Computed values

Mg₂Zn₃Se₃Te₂ (space group R3m, rhombohedral), at p = 1 GPa by SOGGA → directional harmonic mean hole mass ⟨1/mh*⟩⁻¹ 0.303 m₀